Calculated properties

Crystal & Space group & Case & Method & Result \\
\hline
monoclinic HfO$_{2}$ & - & point defect C$_\text{O}$, charge +1, spin 1/2, on the O site with 3 Hf at a mean 2.08 Å, about C1 symmetry, nucleus: O with 1 C at 1.46 Å and 3 Hf at 2.20 to 2.22 Å, 1.46 Å from the atom with the most spin & HSE06 hybrid DFT & ¹⁷O isotropic hyperfine coupling constant -10.3 MHz; axial component of the ¹⁷O hyperfine tensor, (A∥ − A$_{iso}$)/2 -11.3 MHz; ¹⁷O quadrupole coupling constant -7.40 MHz; asymmetry of the EFG tensor 0.41; spin density integrated over the atom's Voronoi cell 0.069 electrons; s-orbital spin population in the atom's PAW sphere 0.001 electrons \\
quartz (SiO$_{2}$) & No. 154 & B$_\text{Si}$-C$_\text{O}$ complex, charge 0, spin 1/2, about C1 symmetry, nucleus: O with 2 Si at 1.61 to 1.62 Å, 2.79 Å from the atom with the most spin & DD-PBE0 on HSE06 geometries & ¹⁷O isotropic hyperfine coupling constant -5.77 MHz; axial component of the ¹⁷O hyperfine tensor, (A∥ − A$_{iso}$)/2 -2.49 MHz; ¹⁷O quadrupole coupling constant -4.82 MHz; spin density integrated over the atom's Voronoi cell 0.014 electrons \\